Simulation summary

Compound & Space group & Case & Functional & Result \\
\hline
orthorhombic Ba1 N8 Si6 & Imm2, no. 44 & - & r²SCAN & net moment 0.00 μB per atom \\
cubic Co2 Mn1 Sn1 & F$\bar{4}$3m, no. 216 & (100) surface & r²SCAN & surface energy 1.21 J/m² \\
tetragonal Ge1 In4 Sb2 Te1 & I$\bar{4}$2m, no. 121 & - & r²SCAN & shear modulus 21 GPa; Young's modulus 55 GPa \\
trigonal Ba1 Cl6 Mg2 & P$\bar{3}$1m, no. 162 & - & r²SCAN & density 2.69 g/cm³; energy above competing phases 24 meV/atom; cohesive energy 3.87 eV/atom \\
rhombohedral Cd2 Hg1 O3 & R$\bar{3}$m, no. 166 & - & r²SCAN & volume 15.1 Å³ per atom \\
tetragonal Ga3 Ta5 & I4/mcm, no. 140 & (112) surface & r²SCAN & surface energy 2.37 J/m² \\
cubic O4 Sc2 Zn1 & Fd$\bar{3}$m, no. 227 & - & diffusion Monte Carlo on cohesion (with LDA's fixed nodes, against r2SCAN) & correction by diffusion Monte Carlo to the cohesive energy -0.19 eV per atom \\
LiTcO4 & I-4 & - & r2SCAN+rVV10 & net moment 0.00 μB per atom \\